DFT results

[r2SCAN] Y3AuZn2 (#123): lattice parameter a = 3.574 Å, length of lattice vector c = 10.67 Å
[r2SCAN] Nb5MoC3N3 (#156): lattice parameter a = 3.002 Å, length of lattice vector c = 16.53 Å
[r2SCAN] PtSSe, P substituting for Se (site 3 of 4) in a sheet, 1 in 12: lattice parameter a = 3.620 Å, lattice parameter b = 12.54 Å, thickness d from the bottommost to the topmost atom = 2.875 Å, mean dopant–neighbour distance over the 3 closest atoms = 2.323 Å, change in the in-plane area per atom = 0.246 %
[r2SCAN] RhPdAs (#129): lattice parameter a = 3.888 Å, length of lattice vector c = 6.169 Å, density ρ = 10.12 g/cm³, mean nearest-neighbor separation = 2.413 Å, separation of the closest pair of atoms = 2.396 Å
[r2SCAN] B-tantalum pentoxide, Ir_Ta, x_Ir = 25%: lattice parameter a = 12.82 Å, lattice parameter b = 4.817 Å, length of lattice vector c = 5.475 Å, mean dopant–neighbour distance over the 6 closest atoms = 1.956 Å, change in cell volume per atom = -1.627 %
[r2SCAN] La2NiGeO6 (#12) (remark: not the ground state): lattice parameter a = 9.501 Å, lattice parameter b = 5.463 Å, length of lattice vector c = 5.549 Å
[PBEsol] CaFe4Sb12 (Im-3), As substituting for Sb, 1 in 24: lattice parameter a = 9.032 Å, mean dopant–neighbour distance over the 2 closest atoms = 2.375 Å, change in cell volume per atom = -1.031 %
[r2SCAN] Cr3Ir (Pm-3n), Mg substituting for Ir, 12.5% Mg: lattice parameter a = 4.619 Å, mean dopant–neighbour distance over the 12 closest atoms = 2.614 Å, change in cell volume per atom = 0.473 %
[r²SCAN+rVV10] GeBi2Te4 (#166): lattice parameter a = 4.335 Å, length of lattice vector c = 42.08 Å; vs expt.: a = 4.322 Å (trigonal)
[PBEsol] Zr2Nb3Fe (R-3m), Mn substituting for Nb, 1 in 12: lattice parameter a = 5.452 Å, length of lattice vector c = 12.43 Å, mean dopant–neighbour distance over the 12 closest atoms = 2.839 Å, change in cell volume per atom = -1.942 %
[r²SCAN+D3(BJ)] AlIn14Ga9Se24 (P31m): lattice parameter a = 6.763 Å, length of lattice vector c = 33.21 Å
[r2SCAN] SnSi5 (P3m1), Ge substituting for Si (site 5 of 10), 1 in 30: lattice parameter a = 3.960 Å, length of lattice vector c = 19.75 Å, mean dopant–neighbour distance over the 4 closest atoms = 2.440 Å, change in cell volume per atom = 0.327 %
[r2SCAN] Au4In3Sb (#25), Hg_Au (next to 2 Au, 3 In and 4 Sb), x_Hg = 25%: lattice parameter a = 4.032 Å, lattice parameter b = 4.130 Å, length of lattice vector c = 10.86 Å, mean dopant–neighbour distance over the 9 closest atoms = 3.070 Å, change in cell volume per atom = 5.109 %
[r2SCAN] LaCo4Al (#187), Ge_Al, 1-in-6 replacement: lattice parameter a = 5.235 Å, length of lattice vector c = 3.841 Å, mean dopant–neighbour distance over the 6 closest atoms = 2.457 Å, change in cell volume per atom = 0.249 %
[r2SCAN] Rb2LiAlF6 (#164), In_Al, 1-in-6 replacement: lattice parameter a = 5.885 Å, length of lattice vector c = 4.962 Å, mean dopant–neighbour distance over the 6 closest atoms = 2.067 Å, change in cell volume per atom = 2.101 %
[r2SCAN] γ2-Mn5Al8 (R3m), Ir substituting for Mn (next to 3 Al and 9 Mn), 1 in 10 (remark: doubtful): lattice parameter a = 12.90 Å, length of lattice vector c = 7.962 Å, change in cell volume per atom = 2.776 %